{"formula": "orthorhombic gallium aluminum nitride (Ga5AlN6)", "sg": "No. 65", "xc": "PET-OMat-S (machine-learned potential)", "G_H [GPa]": 142.4, "Young's modulus (Voigt–Reuss–Hill average) [GPa]": 349.4, "Poisson's ratio (Voigt–Reuss–Hill average)": 0.227, "polycrystalline P-wave velocity [km/s]": 7.781, "polycrystalline shear wave velocity [km/s]": 4.624, "θ_D^el [K]": 718.4}
{"formula": "Sr2Sc2Si2O", "sg": "I4/mmm", "xc": "SevenNet-l3i5 (machine-learned potential)", "G_H [GPa]": 28.37, "Young's modulus (Voigt–Reuss–Hill average) [GPa]": 72.88, "stiffness matrix element C11 [GPa]": 96.88, "stiffness matrix element C12 [GPa]": 66.63, "stiffness matrix element C13 [GPa]": 30.05, "stiffness matrix element C33 [GPa]": 76.63}
{"formula": "monoclinic SrAuSi2P3", "sg": "No. 11", "xc": "SevenNet-0 (machine-learned potential)", "G_H [GPa]": 7.68, "Young's modulus (Voigt–Reuss–Hill average) [GPa]": 21.51, "ω_max(Γ) of the simulation cell [cm^-1]": 482.4, "Poisson's ratio (Voigt–Reuss–Hill average)": 0.401, "polycrystalline P-wave velocity [km/s]": 3.222, "polycrystalline shear wave velocity [km/s]": 1.311}
{"formula": "tetragonal intermetallic Zr2Cu3", "sg": "No. 129", "xc": "MACE-MPA-0 (machine-learned potential)", "G_H [GPa]": 34.89, "Young's modulus (Voigt–Reuss–Hill average) [GPa]": 94.93, "stiffness matrix element C11 [GPa]": 135.0, "stiffness matrix element C12 [GPa]": 95.33, "stiffness matrix element C13 [GPa]": 105.7, "stiffness matrix element C33 [GPa]": 137.4, "experiment": "Zr2Cu3 (amorphous): Young's modulus 74.5 GPa (293 K)"}